Computed values

[HISS] CaScGa [P4/nmm, no. 129] (remark: doubtful: the average over energy may be far from the value at the Fermi level itself, and can even change the other way): density of states within about 0.4 eV of the Fermi level = 0.329 states/eV per atom
[WC] MgTiPd14 [P4/mmm, no. 123], neutral Mg on the Pd site (MgPd) (site 2 of 5), 32 atoms per supercell (remark: doubtful: the average over energy may be far from the value at the Fermi level itself, and can even change the other way): density of states within about 0.4 eV of the Fermi level = 0.980 states/eV per atom
[OFR2] TaIr2 [P-1, no. 2]: density of states within about 0.4 eV of the Fermi level = 0.603 states/eV per atom
[HSE06] ZrTaIr6 [P4/mmm], neutral Ir-on-Zr antisite, 32-atom cell: density of states within about 0.4 eV of the Fermi level = 0.412 states/eV per atom
[r²SCAN] Sr2ScAg4Ge3 [P-4m2, no. 115]: density of states within about 0.4 eV of the Fermi level = 0.434 states/eV per atom
[PBEsol] YbNiC2 [Amm2, no. 38], neutral vacant Yb site (VYb), 32 atoms per supercell (remark: 4f moments left out): density of states within about 0.4 eV of the Fermi level = 0.344 states/eV per atom, net spin moment of the cell = 0.000 μB, largest spin moment on one atom = 0.000 μB
[WC] Sr2Pt3AuGe4 [P-4m2, no. 115]: density of states within about 0.4 eV of the Fermi level = 0.444 states/eV per atom
[r2SCAN+SOC] La2PdCuGe2 [P-6m2, no. 187]: density of states within about 0.4 eV of the Fermi level = 0.533 states/eV per atom